DFT results

Q: What does DFT (r2SCAN) give for TaRh$_{2}$Cu (space group P4/mmm, no. 123)?
A: The cell volume per atom is 14.0 Å³/atom.